DFT results

r2SCAN0 run on monoclinic InGaV2O8 [P2, no. 3], 1/1 SL finished: calculated band gap = 4.0 eV
r2SCAN meta-GGA run on MoWCr10 [Pmmm], 1 + 1 superlattice finished: calculated band gap = 0.0 eV
DFT (PBEsol) run on orthorhombic ordered Hf1.5Ti1.5Al [Pmm2, no. 25], 1/1 SL finished: density of states N(E) averaged over approximately EF ± 0.4 eV = 0.953 states/eV per atom
rVV10 run on PbSnSe2, sheet, two layers, parallel, Pb over Sn finished: density of states N(E) averaged over approximately EF ± 0.2 eV = 0.362 states/eV per atom, bilayer binding energy = 0.660 J m⁻²
optB88-vdW run on tetragonal LaIrPdSb2 [P4/nmm, no. 129] (remark: doubtful: it includes the strain energy of another functional's geometry) finished: enthalpy of formation = -0.7 eV per atom
MACE-MPA-0 (machine-learned potential) run on Fe2Co4ZnSi [P4/mmm], 1 + 1 superlattice finished: mean atomic volume = 11 A^3/atom
DFT-LDA run on tetragonal TiAuGeSi [P4/nmm, no. 129] (remark: doubtful) finished: index of refraction at 589 nm = 3.152, k (589 nm) = 3.970
WC run on Cs2NiRhS4 [P2/m], 1 + 1 superlattice (remark: doubtful: it includes the strain energy of another functional's geometry) finished: enthalpy of formation = -0.6 eV per atom